Simulation summary

Cs3RhF6 (R-3), neutral F vacancy, 30-atom cell, from the pure elements by r²SCAN -> energy of formation 4.40 eV
HfV2MoO10 (Pmn21), Ga substituting for Hf, 1 in 4 by HSE -> calculated largest energy gap near the Fermi level 1.838 eV, calculated HOMO-LUMO gap 1.838 eV, total spin magnetic moment of the cell 1 μ_B, maximum local spin moment 0.512 μ_B
ordered HfS0.75SeTe0.25 (P3m1), Lu incorporated on the Hf sublattice (site 2 of 4), 1 in 12 by r²SCAN+D3(BJ) -> lattice parameter along the a axis 3.736 Å, unit-cell edge length c 24.61 Å, avg. dopant–NN distance (6 neighbors) 2.708 Å, atomic volume change ΔΩ/Ω0 0.214 %
Np2Pd2In (P4/mbm), Ga incorporated on the In sublattice, 1 in 6 by r²SCAN (remark: not the ground state; doubtful: it includes the strain energy of another functional's geometry) -> ΔE_sub -1.81 eV
LaIr2O6 (P-31m) by HSE -> maximum local spin moment 0.867 μ_B
ordered Hf0.75Zr0.25S1.25Te0.75 (Pm), neutral S vacancy (site 1 of 5), 24-atom cell by rVV10 -> calculated HOMO-LUMO gap 0.000 eV
Co3AgCu3 (I4mm) by optB88-vdW -> electronic DOS in a window of about ±0.4 eV centered on the Fermi energy 0.828 states/eV per atom, degree of spin polarisation around EF -59.65 %, maximum local spin moment 1.605 μ_B
In3AsS3 (Cm), (010) surface, 8.1 Å film by HSE03 -> calculated bandgap energy 2.18 eV
D03 Fe3Ga, Co incorporated on the Fe sublattice (next to 8 Fe), 1 in 24 by r²SCAN -> ΔE_sub -0.11 eV
L12 FePd3 (Pm-3m), W substituting for Fe, 1 in 8 by BEEF-vdW -> electronic DOS in a window of about ±0.4 eV centered on the Fermi energy 1.058 states/eV per atom, degree of spin polarisation around EF -48.33 %, total spin magnetic moment of the cell 30.05 μ_B, maximum local spin moment 3.353 μ_B
Fe5NiAl6 (010) surface (Cmmm), 6.0 Å film by HSE -> calculated bandgap energy 0.00 eV
zircon-type lutetium orthovanadate (I41/amd), Ge incorporated on the vanadium sublattice, 1 in 6 by HSE (remark: doubtful: it includes the strain energy of another functional's geometry) -> ΔE_sub 5.99 eV
CuHgSI (Pna21) by r²SCAN+SOC (remark: doubtful: it includes the strain energy of another functional's geometry) -> formation energy from the elements -0.36 eV per atom
V5W4Ru (101) surface (P4/mmm), 8.9 Å film by AM05 -> work function Φ 3.23 eV
CaOCl (C2/m), sheet, 2 layers by vdW-DF-C09 -> valence band maximum below the vacuum level 7.37 eV
Mg4Pt5Al (101) surface (P4/mmm), 8.6 Å film by GGA-PBEsol -> work function Φ 4.15 eV
NaAlPo2 (101) surface (I4/mcm), 5.3 Å film by GGA-PBEsol -> valence band maximum below the vacuum level 4.65 eV
LaPdGa5 (P4/mmm), neutral C interstitial, 28-atom cell by HSE -> electronic DOS in a window of about ±0.4 eV centered on the Fermi energy 0.288 states/eV per atom
KTlCl2 (Fm-3m) by r²SCAN -> atomic volume 27.6 Å^3/atom
MgMnGe, (100) film, about 8 Å thick, with Zn for the outermost Mg by r²SCAN -> calculated bandgap energy 0.00 eV
Hf2TiO6 (001) surface (P42/mnm), 4.7 Å film by GGA-PBEsol -> γ_surf 2.54 J m-2
In6As5Sb (C2) by GGA-PBEsol -> lattice parameter along the a axis 6.142 Å, b-axis length 18.52 Å, unit-cell edge length c 6.167 Å
Y4IrAg3 (110) surface (P4/mmm), 9.9 Å film by HSE -> work function Φ 3.28 eV
Zr4InC2S (P-6m2) by r²SCAN+D3(BJ) -> formation energy from the elements -1.27 eV per atom
ordered In0.6Ga0.4P0.8Sb0.2 (R3m) by r²SCAN+SOC -> atomic volume 25.2 Å^3/atom
ZrOsAs (P31m), Sb incorporated on the As sublattice (next to 6 Os and 3 Zr), 1 in 9 by rSCAN (remark: doubtful: it includes the strain energy of another functional's geometry) -> ΔE_sub 0.95 eV
Fe4Ni3Pt (I4/mmm) by EAM (force field) -> atomic volume 11.4 Å^3/atom
D03 triiron silicide by r²SCAN (remark: doubtful) -> bulk modulus B 180 GPa
Co2Pd2Ni5 (100) surface (C2/m), 5.1 Å film by GGA-PBEsol -> average nearest-neighbor distance 2.379 Å, distance between the top and bottom atomic planes of the slab 4.421 Å, minimum interatomic distance 2.326 Å
Hg3Te2Cl2 (I213), As substituting for Te, 1 in 8 by GGA-PBEsol -> calculated largest energy gap near the Fermi level 0.867 eV, calculated HOMO-LUMO gap 0.216 eV [lab value: undoped Hg3Te2Cl2 (I213): band gap = 3.0 eV]
ordered Cd0.8Hg0.2Se0.2Te0.8 (I-4), As incorporated on the Te sublattice, 1 in 12 by HSE (remark: doubtful: it includes the strain energy of another functional's geometry) -> ΔE_sub 1.86 eV
A15 V3Pd (Pm-3n), Si substituting for V, 1 in 24 by HSE -> ΔE_sub -1.15 eV